Task: estimate the HSE06 result for cadmium telluride (CdTe) [I4/m, No. 87].
Answer: theoretical least direct gap 1.64 eV, theoretical band gap with spin-orbit coupling 1.45 eV and theoretical least direct gap with spin-orbit coupling 1.45 eV
Experiment gives CdTe (F-43m) a band gap of 1.45 eV (bulk). Experiment gives CdTe (zincblende, F-43m) a band gap of 1.4 eV.

Task: estimate the HSE06 result for Pr$_2$GeBr$_2$ [P$\bar{3}$m1, No. 164] (remark: 4f levels left out).
Answer: theoretical least direct gap 0.72 eV

Task: estimate the r2SCAN+U+rVV10 result for NiCl$_2$·4H$_2$O [P2$_1$/c, No. 14].
Answer: electrons per atom (filled shells, Ni 3d) 8.2, band centre from the valence band top (filled shells, Ni 3d) -2.13 eV, electrons per atom (filled shells, O 2p) 5.0, band centre from the valence band top (filled shells, O 2p) -4.33 eV, electrons per atom (filled shells, H 1s) 0.4 and band centre from the valence band top (filled shells, H 1s) -7.02 eV

Q: What does r2SCAN give for Ni$_9$Hf$_2$La [R$\bar{3}$m, No. 166]?
A: The mean Bader basin volume (La) is 18.7 Å³, the mean Bader basin volume (Hf) is 13.6 Å³ and the mean Bader basin volume (Ni) is 13.0 Å³.

Task: estimate the r2SCAN result for Pt$_8$SrP$_2$ [C2/m, No. 12].
Answer: elastic constant (C46) -3.6 GPa

Q: What does r2SCAN+rVV10 give for bismuth diselenide (BiSe$_2$) [C2/m, No. 12]?
A: The nearest neighbours (Se–Se) is 2.38 Å and the nearest neighbours (Bi–Se) is 2.69 Å.

Task: estimate the r2SCAN result for MgBeS2 [I-42d].
Answer: gap slope with pressure -37.9 meV/GPa, theoretical gap slope with log volume 2.86 eV, theoretical least direct gap slope with log volume 2.86 eV and hydrostatic bulk modulus 75.4 GPa

Task: estimate the r2SCAN result for Zn$_6$Pd$_5$Ca$_3$ [Pmmn, No. 59].
Answer: mean Bader basin volume (Ca) 13.4 Å³, mean Bader basin volume (Pd) 23.1 Å³ and mean Bader basin volume (Zn) 16.1 Å³